First-principles data

| crystal | system | functional | remark | N_contacts/A for Hf(film)–Pd(electrode) [per nm²] | minimum distance between Hf in the film and Pd in the electrode [angstrom] | ⟨d⟩ of Hf(film)–Pd(electrode) contacts [angstrom] |
|---|---|---|---|---|---|---|
| ferroelectric o-phase (Pca21) Hf0.5Zr0.5O2 (001) layer between two grounded Pd (110) contacts | 8 cation planes, ordered alloy film, fcc Pd strained in-plane to the film, monodomain with abrupt interfaces, P from cubic fluorite, interface where P starts (points away from the electrode) | r²SCAN+rVV10 | not checked against measurements; an electrode reconstructed | 10.1 | 3.43 | 3.59 |